Calculated properties

- intermediate for Si-O bond breaking in SiO2 wet etching by aqueous F⁻ (cluster model Si(OSiH3)(OH)2-OSiH3), 4 further explicit waters, etchant at 1 mol/L, associative path; at this point: adduct: B3LYP-D4/C-PCM interatomic distance r(Si-O) for the bond to the departing group 1.762 angstrom, new Si–F bond length 1.747 angstrom, new bond–leaving group bond angle 178 °
- sixth transition state in the aqueous cleavage of the Si-O bond of SiF3-OSiH3 (a cluster model of SiO2) by NH2OH (by its O), 3 further explicit waters, etchant at 1 mol/L, associative path; at this point: Si-O breaks: B3LYP-D4/C-PCM interatomic distance r(Si-O) for the bond to the departing group 3.160 angstrom, imag. freq. (abs. value) 52 cm^-1
- the first transition state in the aqueous cleavage of the Si-O bond of Si(OSiH3)3-OH (a cluster model of SiO2) by water (helped by H2PO4⁻), 3 further explicit waters, etchant at 1 mol/L, associative path; at this point: Si-O forms: B3LYP-D4/C-PCM interatomic distance r(Si-O) for the bond to the departing group 1.667 angstrom, imag. freq. (abs. value) 99 cm^-1, silicon–oxygen separation along the forming bond 2.330 angstrom, forming bond–leaving group bond angle 80 °
- product complex for the gas-phase ligand-exchange reaction Si(CH3)(OCH3)3 + Al(CH3)3 → Si(CH3)2(OCH3)2 + Al(CH3O)(CH3)2, spin multiplicity 1: ωB97X-D3(BJ) r(Si–O) of the scissile bond 2.95 angstrom, Mayer bond order (MBO) of the Si–O bond cleaved during the reaction 0.04, r(Al–C) of the scissile bond 4.00 angstrom, Mayer bond order (MBO) of the Al–C bond cleaved during the reaction 0.00, r_Si–C (bond formed during the reaction) 1.84 angstrom, Mayer bond order (MBO) of the Si–C bond created during the reaction 1.23
- fourth transition state in the aqueous cleavage of the Si-O bond of Si(CH3)(OH)2-OSi(OH)3 (a cluster model of a low-k organosilicate) by HF2⁻ with NH4⁺, 3 further explicit waters, etchant at 1 mol/L, its parts already together, associative path; at this point: Si-O breaks: B3LYP-D4/C-PCM interatomic distance r(Si-O) for the bond to the departing group 2.294 angstrom, imag. freq. (abs. value) 113 cm^-1
- the second intermediate in the aqueous cleavage of the Si-O bond of Si(OH)3-OSn(OH)3 (a cluster model of a silicate of Sn) by HF, 3 further explicit waters, etchant at 1 mol/L, associative path; at this point: adduct: B3LYP-D4/C-PCM interatomic distance r(Si-O) for the bond to the departing group 1.814 angstrom, new Si–F bond length 1.711 angstrom, new bond–leaving group bond angle 179 °
- reaction intermediate for Si–O bond cleavage by OH⁻ in the SiO2 cluster model Si(OSiH3)F2-OSiH3 in aqueous solution, 2 further explicit waters, etchant at 1 mol/L, associative path; at this point: adduct: B3LYP-D4/C-PCM interatomic distance r(Si-O) for the bond to the departing group 1.681 angstrom
- first activated complex in the rupture of the Si–O linkage of Si(OH)3-OSi(OH)2F (cluster representing SiO2) by H2O with the participation of H3PO4 in the aqueous phase, 3 further explicit waters, etchant at 1 mol/L, associative path; at this point: Si-O forms: B3LYP-D4/C-PCM interatomic distance r(Si-O) for the bond to the departing group 1.642 angstrom, imag. freq. (abs. value) 136 cm^-1, silicon–oxygen separation along the forming bond 2.217 angstrom, forming bond–leaving group bond angle 86 °
- Si(OH)3-OSi(OH)2F(aq), initial state, bond at the dash not yet attacked: B3LYP-D4/C-PCM interatomic distance r(Si-O) for the bond to the departing group 1.629 angstrom
- first transition state in the aqueous cleavage of the Si-O bond of SiF3-OTi(OH)3 (a cluster model of a silicate of Ti) by OH⁻, 3 further explicit waters, etchant at 1 mol/L, associative path; at this point: Si-O forms and H transfer: B3LYP-D4/C-PCM interatomic distance r(Si-O) for the bond to the departing group 1.625 angstrom, imag. freq. (abs. value) 664 cm^-1, silicon–oxygen separation along the forming bond 1.884 angstrom, forming bond–leaving group bond angle 90 °